Simulation summary

- VGdO$_3$(100) slab (#62), 11.2 Å film: DFT-HSE06 (remark: not the ground state) ionization energy 4.38 eV